{"compound": "Ca2LaTaO6", "space_group": "C2/m", "method": "r²SCAN", "electron band mass [mₑ]": 0.81}
{"compound": "ordered In0.4Al0.4Ga0.2Sb0.8As0.2", "space_group": "Imm2", "method": "HSE", "electron band mass [mₑ]": 0.06}
{"compound": "YNbO4", "space_group": "Cmmm", "method": "GGA-PBEsol", "electron band mass [mₑ]": 0.83}
{"compound": "Mg4SnS5", "space_group": "Immm", "method": "MS1", "electron band mass [mₑ]": 0.38}
{"compound": "BeZnS2", "space_group": "P3m1", "method": "TASK", "electron band mass [mₑ]": 0.46}
{"compound": "K5AuAs2", "space_group": "R-3m", "method": "r²SCAN", "electron band mass [mₑ]": 0.25}
{"compound": "AsPO4", "space_group": "Cmcm", "method": "OFR2", "electron band mass [mₑ]": 1.20}
{"compound": "NaAgGa2S4", "space_group": "I-4", "method": "GGA-PBEsol", "electron band mass [mₑ]": 0.19}
{"compound": "MgGa2O3Se", "space_group": "P1", "method": "DFT-LDA", "electron band mass [mₑ]": 0.24}
{"compound": "YGaN2", "space_group": "R3m", "method": "GGA-PBEsol", "electron band mass [mₑ]": 0.18}
{"compound": "Ra2ZrSnO6", "space_group": "Fm-3m", "method": "r²SCAN", "electron band mass [mₑ]": 0.45}
{"compound": "ordered GaP0.6As0.4", "space_group": "Imm2", "method": "GGA-PBEsol", "electron band mass [mₑ]": 0.08}
{"compound": "Al4P2AsSb", "space_group": "Amm2", "method": "DFT-LDA", "electron band mass [mₑ]": 0.29}
{"compound": "ordered Rb0.5Cs0.5ZnAs0.75P0.25", "space_group": "Cm", "method": "GGA-PBEsol", "electron band mass [mₑ]": 0.06}
{"compound": "In2Ga2Al2Sb5As", "space_group": "P1", "method": "r²SCAN", "electron band mass [mₑ]": 0.05}
{"compound": "Pd2P4SO11", "space_group": "P2", "method": "r²SCAN", "remark": "doubtful", "electron band mass [mₑ]": 4.65}